(21-34)-oriented Ca3MoO6 surface (space group R-3), top layer Ca, then CaO3 by DFT-r2SCAN => energy of occupied surface states above the valence band maximum 1.03 eV, scalar surface stress ½ Tr f (positive if tensile) 0.1 N/m
NdEr3S6 (space group P21/m), Zr_Nd center, in the growth that favours it most by r²SCAN with HSE06 band edges (remark: further charges may be stable) => defect formation energy E^f for a mid-gap Fermi level 0.35 eV